Calculated properties

When the dissociation of adsorbed RhCl(CO)2 into adsorbed Rh(CO)2 and adsorbed Cl on the Si-terminated (011) surface of MnP-type RhSi (b < a < c setting) precovered with 20.2 Rh per nm² (surface cell area 1.58 nm²) is calculated with harmonic transition-state theory on rev-vdW-DF2 (remark: this method missed its lab check on clean surfaces' barriers; the surface itself rearranges; may be too fast, as any rise to the separated fragments isn't counted), the reactive sticking coefficient at 300 °C (log10) is 0.0.
When a C atom (bonded to O, and to 2 N of the surface) of intact adsorbed CO on clean β-Si3N4(10-10) surface (surface concentration Γ = 0.76 nm⁻²) is calculated with PBEsol ΔSCF on r²SCAN+rVV10 geometries (remark: its lab check passed, but had no case like this; a bond of the surface opens; less sure, as electrons probably drifted into a level that the hole pulls down), the BE(C 1s) relative to E_vac of the surface prior to adsorption (single-line experimental calibration) is 293.56 eV.
When the reaction Ta((CH3)3CN)(N(CH3)2)3(g) + 2 SiH2Cl2(g) → TaSi2(s) + CH3C(CH2)CH3(g) + 2 CH3NCH2(g) + 2 HCN(g) + 7/2 H2(g) + 4 HCl(g) is calculated with r²SCAN+rVV10//rev-vdW-DF2 (remark: this method missed its lab check, putting depositions too far uphill), the electronic energy of reaction is 10.50 eV, the reaction free energy at 200 °C with each gas at 1 bar is 3.07 eV, the reaction free energy at 300 °C with each gas at 1 bar is 1.77 eV and the reaction free energy at 400 °C with each gas at 1 bar is 0.45 eV.
When atomic H adsorbed on Ru(0001) precovered with 1.3 cod per nm² (1.59 nm² cell, cod: 1,5-cyclooctadiene) is calculated with RPBE//rev-vdW-DF2 (remark: the same calculation in rev-vdW-DF2 missed its lab check on clean surfaces), the formation energy referenced to gas-phase H2 is -0.46 eV.
When Rh on Zn's site in MgZn7Se8 in F-43m (an ordered alloy, on the 4b site with 4 Se neighbours at a mean 2.47 Å) is calculated with r²SCAN with HSE06 band edges (remark: such peaks were too low in GaN), the peak photon energy emitted if electron capture by the +1 charge state is radiative is 1.75 eV.
When a Li-on-Mg substitution (LiMg) in B1 MgO (charge 0, spin 1/2, about C4v symmetry, nucleus: Li with 6 O at 1.97 to 2.30 Å, part of the defect, 2.3 Å from the atom with the most spin) is calculated with DD-PBE0 on HSE06 geometries (remark: HSE06, which gave the structure, may spread the hole too far), the contact hyperfine coupling to the lithium-7 nucleus is -5.94 MHz, the anisotropic ⁷Li hyperfine constant b (A∥ = a + 2b) is 2.28 MHz, the C_Q(⁷Li) is -0.06 MHz and the integrated spin magnetization in the atom's Voronoi volume is 0.000 electrons.
When the band of the O-H stretch of hydrogen-bonded OH bonded to Si (the higher in wavenumber of 2 such; 2 modes per cell) at the reacting site before the step O-H* + HfCl4 → O-HfCl3* + HCl on α-quartz SiO2(0001) with 9.7 geminal silanols per nm² (1.4 nm² cell) is calculated with PBEsol (remark: not checked against measurements; rough, from few k-points), the in-plane IR intensity per cell (x + y) is 1900 km/mol.
When aqueous HF–HCl etching of the Si-O bond of Si(OH)2-O in the ring cluster Si(OH)2O(SiH2O) (model of strained SiO2) (associative mechanism, 3 additional explicit waters, preformed etchant complex at 1 mol/L) is calculated with LC-ωPBE-D3(BJ)/SMD//B3LYP-D4 (remark: this method missed its lab check), the Gibbs free energy of the reactant complex relative to the separated reactants at 25 °C is 16.7 kJ mol⁻¹, the Gibbs free energy change at 25 °C from the separated reactants to transition state 1 (Si-F bond-forming step) is 31.3 kJ mol⁻¹ and the relative free energy of the product complex (PC) at 25 °C, with the sum of the isolated reactants set to zero is -102.6 kJ mol⁻¹.
When an interstitial F atom (F_i) in Al2Pt in No. 225 (most stable site, F next to 2 Al, host Pt displaced off the lattice sites, F taken from F2 gas) is calculated with RPBE on rescaled r²SCAN geometries (remark: not checked against measurements; the lowest interstitial has a host atom off its site, which may take a high barrier to reach; in the undisturbed crystal it would dissolve less, bind to vacancies more strongly and perhaps move faster), the solution energy without ZPE correction is -1.84 eV and the ZPE-corrected solution energy (ZPE from r2SCAN) is -1.82 eV.
We ran HISS on the Al–Fe complex (AlGa–FeGa) in wurtzite GaN (net magnetization 5 μB (q = 0), 4 μB (q = -1)) (remark: such values missed their lab check) and found that its E(q = 0, R_eq of q = -1) − E(q = 0, R_eq of q = 0) is 0.64 eV, its dimensionless Huang–Rhys coupling constant S for the defect relaxing in charge state 0 from its charge -1 geometry is 8.6, its ħΩ (charge 0, 0/-1 configuration coordinate) is 71 meV, its E(q = -1, R_eq of q = 0) − E(q = -1, R_eq of q = -1) is 0.62 eV, its dimensionless Huang–Rhys coupling constant S for the defect relaxing in charge state -1 from its charge 0 geometry is 8.8 and its ħΩ (charge -1, 0/-1 configuration coordinate) is 66 meV.
We ran r²SCAN ΔSCF on r²SCAN+rVV10 geometries on a C atom (in C6H6N; bonded to H and 2 C, and to Y of the surface; one of 2 alike) of the adsorbed product of the step OH* + aniline → NHPh* + H2O on hydroxylated bixbyite Y2O3(111) substrate with 3.1 × 10¹⁴ bridging OH groups/cm² (surface concentration Γ = 0.52 nm⁻²) (remark: not checked against measurements; the product may have lower forms) and found that its core-level C 1s binding-energy shift (relative to C bonded to H and 2 C in gaseous aniline, C-C 1.39 to 1.40 Å) is -1.53 eV, its initial-state part of the C 1s shift (relative to C bonded to H and 2 C in gaseous aniline, C-C 1.39 to 1.40 Å) is -0.26 eV and its final-state (screening) part of the C 1s shift (relative to C bonded to H and 2 C in gaseous aniline, C-C 1.39 to 1.40 Å) is -1.27 eV.
We ran LAK on r²SCAN geometries on silicon-doped cubic BN (space group F-43m), 3.12% N-site substitution, 2.7×10²¹ cm⁻³ (neutral impurities periodically arranged on sites of 3m symmetry, undoped crystal's r2SCAN cell dimensions, no spin-orbit interaction) (remark: not checked against measurements; another form is close in energy, and other methods may prefer it) and found that its shift on doping of the fourth-lowest level into which the valence band edge splits (majority spin) is 1.653 eV and its spectral weight of the fourth-lowest level into which the valence band edge splits (majority spin) is 16 %.
When wurtzite AlN co-doped with In (8.33% of cation sites) and Gd (8.33% of cation sites) (fully relaxed, single Al40In4Gd4N48 SQS, single domain) is calculated with r²SCAN+rVV10, the clamped-ion piezoelectric constant e33 is -0.53 C/m2, the piezoelectric tensor component e33, internal-displacement contribution is 2.01 C/m2 and the C33 (clamped-ion) is 427 GPa.
When gaseous TeMePh (name: methyl(phenyl)tellurium) is calculated with CCSD(T)//ωB97X-D3(BJ) (remark: not checked against measurements), the vertical ionization energy is 7.52 eV and the adiabatic IE is 7.50 eV.
When dissociation of adsorbed Al(CH3)2Cl into Al(CH3)2* and Cl* on Al-terminated NiAl(100) is calculated with RPBE//rev-vdW-DF2 (remark: this method puts whole depositions too far uphill), the ΔE of reaction with adsorbates at infinite separation is -0.27 eV.
We ran HSE06 on r²SCAN geometries on Ca-doped GaAs (F-43m, 6.9×10²⁰ cm⁻³, 3.12% of Ga sites substituted) (without spin-orbit coupling, periodic arrangement of neutral dopant atoms, undoped bulk r2SCAN cell dimensions) (remark: not checked against measurements) and found that its rms hole–defect scattering matrix element of the dopant multiplied by supercell volume Ω, for q = 0.55 Å⁻¹ at 0.27 eV from the valence band maximum is 89 eV Å³.